Computed values

PET-MAD-S 1.6 (machine-learned potential) predicts that the K-Na-Ga compound KNa3Ga6 [I4mm] (remark: doubtful: the cell and its end members may not have kept one structure) has an excess enthalpy over a mechanical mixture of I4/mmm K2Ga3 and I4/mmm Na2Ga3 of 9.415 meV per atom.